Computed values

Task: estimate the MACE-MPA-0 (machine-learned potential) result for GeHfSn2O8 in P-4m2, No. 115 (remark: doubtful: the cell and its end members may not have kept one structure).
Answer: alloy formation enthalpy from the P-4m2 parent compounds GeHf3O8 and GeSn3O8 -12.24 meV atom⁻¹